Calculated properties

[r2SCAN] Zr₃C₂ [Fddd, No. 70]: ⟨q_Bader⟩(Zr) = 1.48 e, ⟨q_Bader⟩(C) = -2.21 e
[r2SCAN+U] Li4BiCoO6 [C2]: ⟨q_Bader⟩(Li) = 0.90 e, ⟨q_Bader⟩(Bi) = 2.53 e, ⟨q_Bader⟩(Co) = 1.48 e, ⟨q_Bader⟩(O) = -1.27 e
[r2SCAN] Ga₂Zn₂Au₂Sc [R-3m, No. 166]: ⟨q_Bader⟩(Sc) = 1.54 e, ⟨q_Bader⟩(Au) = -1.32 e, ⟨q_Bader⟩(Zn) = 0.37 e, ⟨q_Bader⟩(Ga) = 0.17 e
[r2SCAN] Co₃ScSi₂ [C2/m, No. 12]: ⟨q_Bader⟩(Sc) = 1.64 e, ⟨q_Bader⟩(Co) = -0.56 e, ⟨q_Bader⟩(Si) = 0.02 e